4H-SiC, S interstitial migration, path: the lowest for long-range travel within one plane, charge 0 by r2SCAN (remark: a rival form or path lies close; not checked against measurements) -> activation volume for migration (positive when the barrier increases with pressure) 0.8 Å³, dE_m/dε for in-plane biaxial strain, (001) plane (ε > 0 in tension) -8 meV/%, minimum strain derivative of the migration barrier over orientations, uniaxial stress along [100] (tensile strain positive) -5 meV/%, upper limit over orientations of the slope of hopping barrier versus tensile strain, uniaxial loading along [100] 2 meV/%
periclase (MgO), Ga–vacancy pair moving on the Mg sublattice, path: the lowest for long-range travel, charge -1 by r2SCAN (remark: a rival form or path lies close; not checked against measurements) -> activation volume for migration (positive when the barrier increases with pressure) 4.0 Å³, biaxial strain sensitivity of the activation energy for migration, (001) plane, tension positive, signed minimum over orientations -122 meV/%, strain derivative of the migration barrier for biaxial strain in the (001) plane (tensile positive), maximum over orientations -24 meV/%, minimum strain derivative of the migration barrier over orientations, uniaxial stress along [110] (tensile strain positive) -148 meV/%, upper limit over orientations of the slope of hopping barrier versus tensile strain, uniaxial loading along [110] 32 meV/%